Computed values

Compound; Symmetry; System; Method; C–Ge separation averaged over 3 neighbours of the defect's carbon atom (64-site supercell, single-k-point sampling) [angstrom]
diamond-cubic germanium; Fd-3m, cubic; C at a substitutional site complexed with a single vacancy, exp. lattice, q = -3, C3v; PBEsol; 1.973